DFT results

With DFT-r2SCAN, we obtain for zinc-blende aluminum monophosphide (F-43m) a mean Bader charge (Al) of 2.19 e and a mean Bader charge (P) of -2.19 e.